## orthorhombic CsAuTe (space group Pmma)
r2SCAN with spin-orbit coupling results
valence-band-edge spin splitting calculated with r²SCAN: 0.000 meV
Rashba parameter at the VBM (r2SCAN): 0.00 eV Å
r²SCAN spin-splitting energy ΔE at the CBM: 0.000 meV
CBM Rashba splitting parameter calculated with r²SCAN: 0.00 eV Å
valley splitting energy at the top of the valence band with the r2SCAN meta-GGA: 0.000 meV

## Ba2ZrTiO6 (space group P4mm)
r2SCAN with spin-orbit coupling results
valence-band-edge spin splitting calculated with r²SCAN: 0.000 meV
Rashba parameter at the VBM (r2SCAN): 0.00 eV Å
r²SCAN spin-splitting energy ΔE at the CBM: 0.000 meV
CBM Rashba splitting parameter calculated with r²SCAN: 0.02 eV Å
valley splitting energy at the top of the valence band with the r2SCAN meta-GGA: 0.000 meV

## rhombohedral Bi2Te3 (bismuth(III) telluride) (space group R3m)
r2SCAN with spin-orbit coupling results
valence-band-edge spin splitting calculated with r²SCAN: 149 meV
r²SCAN spin-splitting energy ΔE at the CBM: 464 meV
CBM Rashba splitting parameter calculated with r²SCAN: 0.03 eV Å
valley splitting energy at the top of the valence band with the r2SCAN meta-GGA: 0.000 meV

## orthorhombic RbCdScTe3 (space group Cmcm)
r2SCAN with spin-orbit coupling results
valence-band-edge spin splitting calculated with r²SCAN: 0.000 meV
Rashba parameter at the VBM (r2SCAN): 0.00 eV Å
r²SCAN spin-splitting energy ΔE at the CBM: 0.000 meV
CBM Rashba splitting parameter calculated with r²SCAN: 0.00 eV Å
valley splitting energy at the top of the valence band with the r2SCAN meta-GGA: 0.000 meV

## PbHfO3 (space group Amm2)
r2SCAN with spin-orbit coupling results
valence-band-edge spin splitting calculated with r²SCAN: 14 meV
Rashba parameter at the VBM (r2SCAN): 0.42 eV Å
uniaxial share of the spin texture around the valence band maximum, calculated with r2SCAN: 91 %
r²SCAN spin-splitting energy ΔE at the CBM: 15 meV
CBM Rashba splitting parameter calculated with r²SCAN: 0.38 eV Å

## Bi2OS2 (space group P4/nmm)
r2SCAN with spin-orbit coupling results
valence-band-edge spin splitting calculated with r²SCAN: 0.000 meV
Rashba parameter at the VBM (r2SCAN): 0.00 eV Å
r²SCAN spin-splitting energy ΔE at the CBM: 0.000 meV
CBM Rashba splitting parameter calculated with r²SCAN: 0.00 eV Å
valley splitting energy at the top of the valence band with the r2SCAN meta-GGA: 0.000 meV

## TaNbO4Br2 (space group Pm)
r2SCAN with spin-orbit coupling results
valence-band-edge spin splitting calculated with r²SCAN: 27 meV
Rashba parameter at the VBM (r2SCAN): 0.24 eV Å
uniaxial share of the spin texture around the valence band maximum, calculated with r2SCAN: 93 %
overall proportion of VBM spin polarization along one axis from r2SCAN: 87 %
r²SCAN spin-splitting energy ΔE at the CBM: 2 meV

## triclinic PbPd(CO3)2 (space group P-1)
r2SCAN with spin-orbit coupling results
valence-band-edge spin splitting calculated with r²SCAN: 0.000 meV
Rashba parameter at the VBM (r2SCAN): 0.00 eV Å
r²SCAN spin-splitting energy ΔE at the CBM: 0.000 meV
CBM Rashba splitting parameter calculated with r²SCAN: 0.00 eV Å
valley splitting energy at the top of the valence band with the r2SCAN meta-GGA: 0.000 meV